## TiN(111), with a full layer of O in the places of the next N, and H on one O in three, carrying the product of O-H* + CoCp2 → O-Co(C5H5)* + CpH, reaction Co(C5H5)* + H2 → CoH(C5H5)* + H* (with that H on an atom that held the fragment), 0.93 nm² cell
RPBE//r²SCAN+rVV10 results
remark: not checked against measurements; the precursor's own reaction is doubtful; the reference surface isn't in its lowest form
activation energy from the adsorbed state: 0.54 eV
transition-state energy referenced to the reactants at infinite separation: 0.52 eV
ΔE_rxn (separated reactants → adsorbed products): 0.36 eV

## a-HfO2 (6.7 OH/nm²), reaction C2H5S* + H2O → EtSH + OH* at a full inhibitor layer of ethanethiol (bound by EtSH + OH* → C2H5S* + H2O; 3.3 per nm²), 1.19 nm² cell
ωB97M-V//r²SCAN+rVV10 results
remark: r2SCAN+rVV10 missed its lab check on layers' densities and losses; one patch of a glass that a learned potential made; the reference surface relaxed to a lower form; the saddle may be that of another motion
activation energy from the adsorbed state: 0.81 eV
transition-state energy referenced to the reactants at infinite separation: 0.08 eV

## OCH3-terminated α-cristobalite SiO2(101) (4.9 OCH3/nm²), reaction Mo(CO)6 → Mo(CO)5* + CO, 1.63 nm² cell
optB88-vdW//r²SCAN+rVV10 results
remark: r2SCAN+rVV10 missed its lab check on barriers; a lower, reacted state exists
activation energy from the adsorbed state: 1.34 eV